Ga₂PtRu (Fm3̄m) by DFT-PBEsol => density of states within about 0.2 eV of the Fermi level 0.409 states/eV per atom, Drude plasma energy (mean over directions) 5.187 eV, resistivity times mean free path, ρλ (mean over directions) 14.43 10⁻¹⁶ Ω m²